Calculated properties

With LAK on r2SCAN geometries, we obtain for ZnSe:Cu (F-43m, N_Cu = 6.9×10²⁰ cm⁻³, 3.12% of Zn sites) (periodic array of neutral dopants, at the undoped r2SCAN lattice, no spin-orbit coupling) (remark: not checked against measurements; its carriers are neither clearly free nor bound; the valence band edge is ill-defined) a calculated centre of gravity of the minority-spin impurity band in the band gap above the top of the valence band of 0.17 eV, a calculated E$_{bottom}$(in-gap impurity band, minority spin) − E$_{VBM}$ of 0.09 eV, a calculated energy above E$_v$ of the top of the minority-spin impurity band in the band gap of 0.27 eV, an occupancy of the minority-spin in-gap impurity band of 52 %, a Cu contribution to the minority-spin impurity band in the band gap of 42 % and a contribution from the neighbours of Cu to the impurity band in the band gap (minority spin) of 25 %.